PBE0-D3(BJ)//ωB97X-D3(BJ) predicts that the gas-phase dissociative ionization e⁻ + SiH2ClI → SiH2Cl + I⁺ + 2 e⁻ (remark: not checked against measurements) has a thermochemical threshold energy at 0 K of 13.50 eV.
r2SCAN on r2SCAN+rVV10 geometries predicts that an I atom (bonded to Hf, and to 2 Mo of the surface) of intact adsorbed HfI4 on Mo(110), with half a layer of O in threefold hollows (2×1) (coverage 0.89 per nm²) has a Bader charge of I (ground state) of -0.40 e, a Bader charge of I (with the core hole, counting its charge) of 0.04 e and an adsorbate's gain of Bader electrons with the core hole (which overstates the charge transfer) of 0.65.
ωB97M-V//r2SCAN+rVV10 predicts that the reaction O-AlMe2* + O3 → O-AlMe(OOOMe)* (oxidant's insertion; following O-H* + AlMe3 → O-AlMe2* + CH4; the grafted Al is bonded to one O and one OH of the surface) on hydroxylated α-Al2O3(0001) with 15.3 bridging OH/nm² (1.37 nm² cell) (remark: not checked against measurements; a barrierless path may exist; a lower path may exist; a spin crossing wasn't calculated; its electronic state is in doubt; one determinant describes ozone poorly; the surface has already gained unpaired spins) has an activation barrier (from the adsorbed state) of 0.37 eV and an overall barrier (largest rise from any state to a later one) of 0.37 eV.
r2SCAN + transition-state theory with r2SCAN vibrations gives HfSi2 (space group Cmcm) (0.2 at.% excess Hf) (remark: this method missed its lab check on diffusion in compounds; a lower path may exist) a Arrhenius activation energy at 300 °C of the net-transport (not tracer) diffusivity of whole formula units (along c) of 2.90 eV, a log10 of the net-transport (not tracer) diffusivity of whole formula units in cm²/s at 100 °C (along c) of -44.5, a log10 of the net-transport (not tracer) diffusivity of whole formula units in cm²/s at 300 °C (along c) of -30.8, a log10 of the net-transport (not tracer) diffusivity of whole formula units in cm²/s at 400 °C (along c) of -27.0, a prefactor of the net-transport (not tracer) diffusivity of whole formula units (along c) of 5e-06 cm²/s and an activation volume of the net-transport (not tracer) diffusivity of whole formula units (along c) of -1.61 atomic volumes.